## Sn2GaIn9 in Pmmm
r2SCAN meta-GGA results
mean atomic volume: 25.9 A^3/atom

## SnFr2PoS2 in C2/m
r²SCAN+rVV10 results
mean atomic volume: 41.0 A^3/atom

## Mo2CaBa3O9 in C2
r²SCAN+U results
mean atomic volume: 14.5 A^3/atom

## Bi2CuHfS5 in Cmc21
r²SCAN+rVV10 results
mean atomic volume: 21.5 A^3/atom